DFT results

[r²SCAN+rVV10] spinel ZnFe2O4 in Fd-3m: formation energy = -1.69 eV/atom [experiment: formation enthalpy -281.7 kcal/mol (298 K)]
[r²SCAN] HfCuAl in Amm2: bulk modulus = 137 GPa
[HSE06] CaNbO4 in Imma: calculated least direct gap = 3.04 eV, density = 4.38 g/cm³, energy above competing phases = 143 meV/atom
[a hydrogen-like model (on r²SCAN's band mass)] Mg3HgS4 in P-43m, interstitial B (remark: a hydrogen-like estimate): defect's donor level, below the conduction-band bottom = 0.04 eV
[r²SCAN+rVV10] AuCu3-type PrSn3(111): work function = 3.91 eV
[r²SCAN+rVV10] K2ZnBr4(11-2) in P2_1/m: surface energy = 0.21 J/m2
[r²SCAN] Dy3Co3Zn in Cmcm, (021) surface (remark: on (021), with the saddle 0.38 eV below the gas): barrier to splitting gaseous NH3 in r2SCAN = 0.00 eV
[PBEsol against the same mixture relaxed again] Ta2CuGa3 in P6_3/mmc, compare: mixture: energy in PBEsol above the mixture of its competing phases = -17 meV per atom